DFT results

According to r2SCAN-L, a neutral Al-on-Rh antisite in RuRhAl2 (space group Fm-3m) (32-atom cell, from the pure elements) (remark: doubtful: it includes the strain energy of another functional's geometry) has a defect formation energy of 1.43 eV. According to DFT-HSE06, the neutral V_Ge defect (site 2 of 3) in SnGe3SeTe3 (space group R3m) (vs. pure elements, 32 atoms/cell) (remark: doubtful: it includes the strain energy of another functional's geometry) has a defect formation energy of 0.15 eV. According to DFT (LDA), the neutral P_i defect in copper diphosphide (CuP2) (space group P2_1/c) (24-atom cell, Cu-rich growth conditions) has a defect formation energy of 3.00 eV. According to r2SCAN+SOC, the neutral V_Bi defect (9-fold site) in Ba7Bi3O2 (space group I4/mmm) (vs. pure elements, 24 atoms/cell) (remark: doubtful: it includes the strain energy of another functional's geometry) has a defect formation energy of 4.01 eV. According to DFT-r2SCAN, a neutral N vacancy in Zr3TaC2N2 (space group R-3m) (32-atom cell, from the pure elements) has a defect formation energy of 3.38 eV. At the DFT-r2SCAN level, a neutral Pt vacancy (site 4 of 5) in MoFePt14 (space group P4/mmm) (32-atom cell, from the pure elements) shows a defect formation energy of 1.17 eV. At the DFT-PBEsol level, a neutral Co interstitial in Ba3Co4Ge4 (space group I-43m) (33-atom cell, from the pure elements) shows a defect formation energy of 2.18 eV. At the DFT-r2SCAN level, the neutral V_Mn defect in Nb2Mn3Rh (space group P6_3/mmc) (vs. pure elements, 36 atoms/cell) shows a defect formation energy of 2.11 eV. According to DFT-r2SCAN, the neutral V_Pd defect (next to 12 Pd) in MnPd7 (space group Fm-3m) (32-atom cell, Pd-rich growth conditions) (remark: not the ground state) has a defect formation energy of 1.61 eV. At the DFT-HSE06 level, the neutral He_i defect in Sc5Cu2 (space group C2/c) (28-atom cell, Sc-rich growth conditions) (remark: doubtful: it includes the strain energy of another functional's geometry) shows a defect formation energy of 1.73 eV. At the MS-B86bl level, the neutral V_Hf defect (next to 3 C and 3 N) in Hf8C5N3 (space group R-3m) (vs. pure elements, 32 atoms/cell) (remark: doubtful: it includes the strain energy of another functional's geometry) shows a defect formation energy of 5.73 eV. At the DFT-HSE06 level, a neutral Sn vacancy (site 2 of 2) in Mg4GaSn3 (space group P4/mmm) (32-atom cell, from the pure elements) (remark: doubtful: it includes the strain energy of another functional's geometry) shows a defect formation energy of 0.24 eV. At the DFT (LDA) level, a neutral O vacancy (site 1 of 3) in Ti4O (space group Pmmm) (30-atom cell, Ti-rich) (remark: doubtful: it includes the strain energy of another functional's geometry) shows a defect formation energy of 0.13 eV. At the DFT-HSE06 level, the neutral Ru_P defect (next to 8 Ru and 1 Ti) in TiRu3P2 (space group Pmc2_1) (vs. pure elements, 24 atoms/cell) (remark: doubtful: it includes the strain energy of another functional's geometry) shows a defect formation energy of 4.03 eV. According to r2SCAN+D4+SOC, the neutral V_In defect (next to 1 P and 3 Sb) in InGaPSb (space group Cm) (vs. pure elements, 36 atoms/cell) (remark: doubtful: it includes the strain energy of another functional's geometry) has a defect formation energy of 2.37 eV. According to MS2, the neutral V_O defect in hafnium germanate (HfGeO4) (space group C2/c) (vs. pure elements, 24 atoms/cell) (remark: doubtful: it includes the strain energy of another functional's geometry) has a defect formation energy of 4.46 eV.